DFT results

* the reaction O2* → 2 O* on Ru(0001) precovered with 2.0 tmm per nm², 1.02 nm² cell, tmm: trimethylenemethane: rev-vdW-DF2 (remark: this method missed its lab check on clean surfaces' barriers; no saddle, as the path falls straight to the products; the top lies below the separated reactants or products) energy of the proposed path's top above the separately adsorbed products 3.48 eV